Crystal  System  Functional  Remark  Result
amorphous In-Ga-Zn oxide (In:Ga:Zn = 1:1:4)  In atom (bonded to 5 O; 3.40 Å from the defect) at an O vacancy holding two H (charge +2; as one H on metal and a hydroxyl; the missing O was bonded to 1 In and 3 Zn; nearest metals Zn at 1.9 Å, Zn at 2.0 Å, Zn at 2.4 Å, In at 2.6 Å and Ga at 3.1 Å)  DFT-r2SCAN  not checked against measurements; a learned potential made the glass; without the cell's charged background, about 0.2 eV higher per unit of positive charge; with the core hole its sign may differ  initial-state In 1s binding-energy shift (relative to its element's mean in the defect-free film) 0.66 eV; initial-state In 1s binding-energy shift (relative to the same atom without the defect) 0.01 eV
gas-phase dissociation Si(vinyl)Cl⁺ → Si(vinyl)⁺ + Cl  -  ωB97M-V//ωB97X-D3(BJ)  not checked against measurements  dissociation energy at 0 K 2.64 eV
amorphous oxide of In and Ga in the atomic ratio 1:5  O atom (bonded to 1 In and 3 Ga; 3.67 Å from the defect) at interstitial H (charge +1; as a hydroxyl; nearest metals Ga at 2.4 Å, Ga at 2.6 Å, In at 2.7 Å, Ga at 2.9 Å and Ga at 3.6 Å)  HSE06 on r2SCAN geometries  such values missed their lab check; a learned potential made the glass; the sign means little, as η is near 1  quadrupole coupling C_Q of ¹⁷O -1.72 MHz
pair of Ru(0001) electrodes separated by amorphous HfO$_2$  mean line of the regular O atoms 3 to 5.5 Å from the metal in the amorphous HfO2 in a stack  PBEsol ΔSCF on r2SCAN geometries  one small model of the interface; the stack has a lower, rebuilt form; the oxide's binding energies are probably too high  core-level O 1s binding energy (from the Fermi level, calibrated to one measured line) 530.46 eV